Calculated properties

DFT (r2SCAN) gives GaSb2O6 (space group P42/mnm) a least plasma energy over polarisations of 2.95 eV, a share of sunlight that a flat surface absorbs of 71 %, a plasmonic quality −ε1/ε2 at 633 nm of 0.00, a reflectance at 633 nm of 3 %, a transmittance of daylight through a film 10 nm thick of 95 % and a contrast of the reflectance between polarisations at 633 nm of 2 points. DFT (PBEsol) gives Sr2RhHg (space group No. 225) (wavelength: 633, thickness: 10) a least plasma energy over polarisations of 5.16 eV, a ratio of the second-greatest to the greatest of the three principal plasma energies of 1, a reflectance at 633 nm of 63 %, a plasmonic quality −ε1/ε2 at 633 nm of 0.65, a lightness L* of 82 and a redness a* of -1. DFT (r2SCAN) predicts that MgPdP (space group No. 189) has a least plasma energy over polarisations of 3.27 eV, a share of sunlight that a flat surface absorbs of 49 %, a plasmonic quality −ε1/ε2 at 532 nm of 0.00, a reflectance at 532 nm of 33 %, a transmittance of daylight through a film 10 nm thick of 51 % and a contrast of the reflectance between polarisations at 532 nm of 12 points. DFT (r2SCAN) predicts that SrGaN (space group No. 129) has a least plasma energy over polarisations of 1.98 eV, a share of sunlight that a flat surface absorbs of 59 %, a plasmonic quality −ε1/ε2 at 633 nm of 0.00, a reflectance at 633 nm of 40 %, a transmittance of daylight through a film 10 nm thick of 63 % and a contrast of the reflectance between polarisations at 633 nm of 10 points. DFT (PBE) predicts that Ba2IrC2 (space group No. 164) (wavelength: 633, thickness: 10) has a least plasma energy over polarisations of 2.22 eV, a reflectance at 633 nm of 37 %, a plasmonic quality −ε1/ε2 at 633 nm of 0.00, a lightness L* of 67, a redness a* of 1 and a yellowness b* of 0.00. r2SCAN+rVV10 predicts that CaZr2CF4 (space group No. 164) has a least plasma energy over polarisations of 0.02 eV, a share of sunlight that a flat surface absorbs of 49 %, a plasmonic quality −ε1/ε2 at 1550 nm of 2.23, a reflectance at 1550 nm of 66 % and a contrast of the reflectance between polarisations at 1550 nm of 71 points. DFT (r2SCAN) predicts that YZr2S4 (space group No. 12) has a least plasma energy over polarisations of 2.77 eV, a share of sunlight that a flat surface absorbs of 50 % and a transmittance of daylight through a film 200 nm thick of 0.0 %. DFT (PBEsol) gives Na2Sr2Tl (space group No. 139) (wavelength: 633, thickness: 10) a least plasma energy over polarisations of 3.94 eV, a ratio of the second-greatest to the greatest of the three principal plasma energies of 1, a reflectance at 633 nm of 71 %, a plasmonic quality −ε1/ε2 at 633 nm of 1.50, a lightness L* of 84 and a redness a* of 3. DFT (r2SCAN) gives Li3H2 (space group No. 194) a least plasma energy over polarisations of 2.43 eV, a share of sunlight that a flat surface absorbs of 55 %, a plasmonic quality −ε1/ε2 at 633 nm of 0.00, a reflectance at 633 nm of 30 % and a transmittance of daylight through a film 10 nm thick of 82 %. r2SCAN+rVV10 predicts that RbAgClF2 (space group No. 140) has a least plasma energy over polarisations of 1.50 eV. DFT (r2SCAN) gives LiTiO2 (space group No. 141) a least plasma energy over polarisations of 1.75 eV, a share of sunlight that a flat surface absorbs of 44 % and a transmittance of daylight through a film 200 nm thick of 1 %. r2SCAN+rVV10 predicts that Li2MgBi (space group No. 225) has a least plasma energy over polarisations of 6.02 eV, a share of sunlight that a flat surface absorbs of 44 %, a plasmonic quality −ε1/ε2 at 800 nm of 0.00 and a ratio of the second-greatest to the greatest of the three principal plasma energies of 1. DFT (PBE) gives InSbTe (space group No. 156) (wavelength: 532, thickness: 10) a least plasma energy over polarisations of 7.08 eV, a reflectance at 532 nm of 82 %, a plasmonic quality −ε1/ε2 at 532 nm of 1.95, a lightness L* of 93, a redness a* of 0.00 and a yellowness b* of 0.00. DFT (r2SCAN) predicts that Zr2MoRu (space group No. 225) (wavelength: 633, thickness: 10) has a least plasma energy over polarisations of 7.11 eV, a reflectance at 633 nm of 53 %, a plasmonic quality −ε1/ε2 at 633 nm of 0.00, a lightness L* of 78, a redness a* of 0.00 and a yellowness b* of 0.00. DFT (r2SCAN) gives Ba5Ac2Nb16O40 (space group No. 10) (wavelength: 555, thickness: 200) a least plasma energy over polarisations of 0.74 eV, a ratio of the second-greatest to the greatest of the three principal plasma energies of 0.24, a reflectance at 555 nm of 14 %, a plasmonic quality −ε1/ε2 at 555 nm of 0.00, a lightness L* of 44 and a redness a* of 7. DFT (r2SCAN) predicts that zinc acetylide (ZnC2) (space group No. 164) (wavelength: 633, thickness: 10) has a least plasma energy over polarisations of 0.07 eV, a reflectance at 633 nm of 34 %, a plasmonic quality −ε1/ε2 at 633 nm of 0.00, a lightness L* of 65, a redness a* of -1 and a yellowness b* of -7. DFT (PBEsol) predicts that TaRu3C (space group No. 221) (wavelength: 633, thickness: 10) has a least plasma energy over polarisations of 4.27 eV, a ratio of the second-greatest to the greatest of the three principal plasma energies of 1, a reflectance at 633 nm of 57 %, a plasmonic quality −ε1/ε2 at 633 nm of 0.00, a lightness L* of 82 and a redness a* of -2. DFT (r2SCAN) gives Y4ScSi3 (space group No. 162) (wavelength: 633, thickness: 10) a least plasma energy over polarisations of 1.76 eV, a reflectance at 633 nm of 49 %, a plasmonic quality −ε1/ε2 at 633 nm of 0.00, a lightness L* of 74, a redness a* of 1 and a yellowness b* of 0.00. DFT (PBEsol) predicts that LiMgGe (space group No. 59) (wavelength: 250, thickness: 10) has a least plasma energy over polarisations of 1.34 eV, a ratio of the second-greatest to the greatest of the three principal plasma energies of 0.47, a reflectance at 250 nm of 68 %, a plasmonic quality −ε1/ε2 at 250 nm of 1.27, a lightness L* of 80 and a redness a* of -2. DFT (PBEsol) gives Ir3Pd3Pt4H2 (space group No. 115) (wavelength: 633, thickness: 10) a least plasma energy over polarisations of 3.88 eV, a reflectance at 633 nm of 77 %, a plasmonic quality −ε1/ε2 at 633 nm of 1.05, a lightness L* of 89, a redness a* of 1 and a yellowness b* of 3. r2SCAN+rVV10 predicts that BaYTe2 (space group No. 166) has a least plasma energy over polarisations of 3.54 eV, a share of sunlight that a flat surface absorbs of 63 % and a plasmonic quality −ε1/ε2 at 800 nm of 0.14. DFT (r2SCAN) gives RbCu2S2 (space group No. 58) a least plasma energy over polarisations of 0.31 eV, a share of sunlight that a flat surface absorbs of 67 % and a ratio of the second-greatest to the greatest of the three principal plasma energies of 0.74. r2SCAN+rVV10 gives NaHgCl (space group P4/nmm) a least plasma energy over polarisations of 0.76 eV, a share of sunlight that a flat surface absorbs of 53 %, a plasmonic quality −ε1/ε2 at 633 nm of 0.30 and a reflectance at 633 nm of 40 %. DFT (r2SCAN) predicts that niobium dioxide (NbO2) (space group No. 141) has a least plasma energy over polarisations of 2.01 eV, a share of sunlight that a flat surface absorbs of 39 % and a transmittance of daylight through a film 200 nm thick of 0.0 %. DFT (PBEsol) gives Mg2P (space group Fm-3m) (wavelength: 532, thickness: 10) a least plasma energy over polarisations of 6.39 eV, a ratio of the second-greatest to the greatest of the three principal plasma energies of 1, a width of the clear window above the lowest plasmon of 0.16 eV, a reflectance at 532 nm of 60 %, a plasmonic quality −ε1/ε2 at 532 nm of 1.05 and a lightness L* of 80. DFT (r2SCAN) gives SrPo6Te2 (space group P4/nmm) a least plasma energy over polarisations of 0.02 eV, a share of sunlight that a flat surface absorbs of 9 %, a plasmonic quality −ε1/ε2 at 350 nm of 1.74, a reflectance at 350 nm of 68 %, a transmittance of daylight through a film 10 nm thick of 38 % and a contrast of the reflectance between polarisations at 350 nm of 0 points. DFT (r2SCAN) predicts that CaMoO3 (space group Pnma) has a least plasma energy over polarisations of 0.59 eV, a share of sunlight that a flat surface absorbs of 60 %, a plasmonic quality −ε1/ε2 at 633 nm of 0.00, a reflectance at 633 nm of 42 %, a transmittance of daylight through a film 10 nm thick of 68 % and a contrast of the reflectance between polarisations at 633 nm of 4 points. r2SCAN+rVV10 predicts that Li4Y3S5 (space group No. 166) has a least plasma energy over polarisations of 0.22 eV, a share of sunlight that a flat surface absorbs of 50 %, a plasmonic quality −ε1/ε2 at 633 nm of 0.00 and a reflectance at 633 nm of 38 %. r2SCAN+rVV10 predicts that BiScSe2 (space group R-3m) (wavelength: 633, thickness: 10) has a least plasma energy over polarisations of 0.72 eV, a width of the clear window above the lowest plasmon of 0.00 eV, a reflectance at 633 nm of 37 %, a plasmonic quality −ε1/ε2 at 633 nm of 0.00, a lightness L* of 68 and a redness a* of 3. DFT (PBEsol) gives BaCd5 (space group No. 191) (wavelength: 250, thickness: 10) a least plasma energy over polarisations of 4.71 eV, a ratio of the second-greatest to the greatest of the three principal plasma energies of 0.84, a reflectance at 250 nm of 61 %, a plasmonic quality −ε1/ε2 at 250 nm of 1.44, a lightness L* of 88 and a redness a* of -1. DFT (r2SCAN) predicts that ordered InTe0.5S0.5 (space group No. 166) has a least plasma energy over polarisations of 5.85 eV, a share of sunlight that a flat surface absorbs of 42 %, a plasmonic quality −ε1/ε2 at 633 nm of 0.00 and a reflectance at 633 nm of 21 %. DFT (PBEsol) predicts that half-Heusler LiAuSb (wavelength: 633, thickness: 10) has a least plasma energy over polarisations of 6.28 eV, a width of the clear window above the lowest plasmon of 0.00 eV, a reflectance at 633 nm of 68 %, a plasmonic quality −ε1/ε2 at 633 nm of 1.59, a lightness L* of 69 and a redness a* of 27.